DFT-r2SCAN gives Mg2Hg4Se3S3 (space group P1) a CBM effective mass of 0.09 m₀.
DFT (LDA) gives tetragonal HgBaF4 (space group P4/mmm, no. 123) a CBM effective mass of 0.48 m₀.
DFT-PBEsol predicts that rhombohedral Al5InP6 (space group R3, no. 146) has a CBM effective mass of 0.33 m₀.
DFT (LDA) gives monoclinic Al5P2AsBi2 (space group C2, no. 5) (remark: doubtful) a CBM effective mass of 0.30 m₀.
revTPSS predicts that Cu2AlGaO4 (space group P-3m1) (1 + 1 superlattice) has a CBM effective mass of 0.54 m₀.
EV93 gives trigonal AlYPAs (space group P3m1, no. 156) a CBM effective mass of 0.19 m₀.
r2SCAN+SOC gives monoclinic Ag2Pt3PdS6 (space group C2/m, no. 12) (remark: doubtful) a CBM effective mass of 0.27 m₀.
DFT-r2SCAN predicts that monoclinic AlInSc2N4 (space group C2/m, no. 12) (remark: doubtful) has a CBM effective mass of 0.63 m₀.
DFT-PBEsol gives rhombohedral HfBiFeCaO6 (space group R3, no. 146) (remark: not the ground state) a CBM effective mass of 2.28 m₀.
r2SCAN+D4 gives Al4SbAs3 (space group P21) a CBM effective mass of 0.08 m₀.
DFT-PBEsol predicts that triclinic InTlSr2Br5Cl (space group P1, no. 1) has a CBM effective mass of 1.08 m₀.
r2SCAN+D3(BJ) predicts that orthorhombic Sr2OBr2 (space group Ibam, no. 72) has a CBM effective mass of 0.35 m₀.
DFT-r2SCAN predicts that monoclinic Cd3MgTeS3 (space group Cm, no. 8) has a CBM effective mass of 0.18 m₀.
DFT-r2SCAN predicts that rhombohedral AgLaSeTe (space group R-3m, no. 166) has a CBM effective mass of 0.66 m₀.
DFT (LDA) predicts that Rb2SrPb2Se4 (space group C2/m) has a CBM effective mass of 0.30 m₀.
DFT-r2SCAN gives CsK2Al3Bi3H3 (space group R3) a CBM effective mass of 0.08 m₀.
AM05 predicts that Rb2MgO2 (space group Ibam) has a CBM effective mass of 0.34 m₀.
DFT-r2SCAN gives Be4MgSe4Te (space group Imm2) a CBM effective mass of 0.41 m₀.
DFT-HSE06 predicts that trigonal PbCdSSe (space group P3m1, no. 156) has a CBM effective mass of 0.74 m₀.
DFT-r2SCAN gives Li5AgIn2Al4Se12 (space group I-4) a CBM effective mass of 0.28 m₀.
DFT (LDA) gives chalcopyrite BeGeN2 a CBM effective mass of 0.36 m₀.
rVV10 predicts that H2AlCl5 (space group P1) has a CBM effective mass of 0.48 m₀.
DFT-PBEsol gives tetragonal Cd2Na2F4BrCl (space group I4mm, no. 107) a CBM effective mass of 0.39 m₀.
r2SCAN+rVV10 gives rhombohedral HgMgS2 (space group R3m, no. 160) a CBM effective mass of 0.14 m₀.